Calculated properties

[r2SCAN meta-GGA] In8Ga2Sn (C2/m), 119Sn Mössbauer effect: Sn isomer shift δ (vs. CaSnO3 or SnO2) = 2.89 mm/s, nuclear quadrupole splitting of Sn = 0.53 mm/s, EFG tensor eigenvalue Vzz for Sn = -6.26 ×10²¹ V/m², ηQ(Sn) = 0.28
[r2SCAN meta-GGA] SrPdZn2Sn (Imm2), 119Sn Mössbauer effect: Sn isomer shift δ (vs. CaSnO3 or SnO2) = 1.89 mm/s, nuclear quadrupole splitting of Sn = -0.69 mm/s, EFG tensor eigenvalue Vzz for Sn = 8.19 ×10²¹ V/m², ηQ(Sn) = 0.35
[r2SCAN meta-GGA] CuRhSnS4 (Imma), 119Sn Mössbauer spectrum: Sn isomer shift δ (vs. CaSnO3 or SnO2) = 1.45 mm/s, nuclear quadrupole splitting of Sn = 0.42 mm/s, EFG tensor eigenvalue Vzz for Sn = -4.94 ×10²¹ V/m², ηQ(Sn) = 0.44
[r2SCAN+rVV10] SrSnSe2 (Pmc21), 119Sn Mössbauer spectrum: Sn isomer shift δ (vs. CaSnO3 or SnO2) = 3.06 mm/s, nuclear quadrupole splitting of Sn = 1.51 mm/s, EFG tensor eigenvalue Vzz for Sn = -18.1 ×10²¹ V/m², ηQ(Sn) = 0.12
[r2SCAN+rVV10] NaAuSnTe2 (P2/c), 119Sn Mössbauer effect: Sn isomer shift δ (vs. CaSnO3 or SnO2) = 2.99 mm/s, nuclear quadrupole splitting of Sn = -1.08 mm/s, EFG tensor eigenvalue Vzz for Sn = 12.9 ×10²¹ V/m², ηQ(Sn) = 0.27
[r2SCAN meta-GGA] K2Sn(SO4)2 (R-3m), 119Sn Mössbauer effect: Sn isomer shift δ (vs. CaSnO3 or SnO2) = 4.66 mm/s, nuclear quadrupole splitting of Sn = 0.51 mm/s, EFG tensor eigenvalue Vzz for Sn = -6.15 ×10²¹ V/m², ηQ(Sn) = 0.00
[r2SCAN meta-GGA] Mg5Pt6Sn (Cmmm), 119Sn Mössbauer effect: Sn isomer shift δ (vs. CaSnO3 or SnO2) = 1.34 mm/s, nuclear quadrupole splitting of Sn = -0.06 mm/s
[r2SCAN meta-GGA] CaAg9Sn2 (R-3m), 119Sn Mössbauer effect: Sn isomer shift δ (vs. CaSnO3 or SnO2) = 2.65 mm/s, nuclear quadrupole splitting of Sn = 0.32 mm/s, EFG tensor eigenvalue Vzz for Sn = -3.86 ×10²¹ V/m², ηQ(Sn) = 0.00